Calculated properties

HSE06 gives CdCa<sub>3</sub>SrO<sub>5</sub> in #71 a theoretical least direct gap of 2.94 eV.
HSE06 gives Sn<sub>4</sub>HfMg<sub>4</sub>GeF<sub>30</sub> in #1 a theoretical least direct gap of 4.86 eV and a theoretical band gap with spin-orbit coupling of 4.78 eV.
HSE06 gives YLaO<sub>3</sub> in #148 a theoretical least direct gap of 5.02 eV, a theoretical band gap with spin-orbit coupling of 5.00 eV, a density of 5.55 g/cm³ and an energy above competing phases of 25 meV/atom.
HSE06 predicts that SnHgSr<sub>3</sub>S<sub>4</sub>F<sub>4</sub> in #20 has a theoretical least direct gap of 2.69 eV and a theoretical band gap with spin-orbit coupling of 2.67 eV.